Au3 Cd2 Cu10 La6 Sn9 (C2, monoclinic), middle one of the dopant pairs by r2SCAN meta-GGA → shortest Cd···Cd pair distance d_min 4.326 Å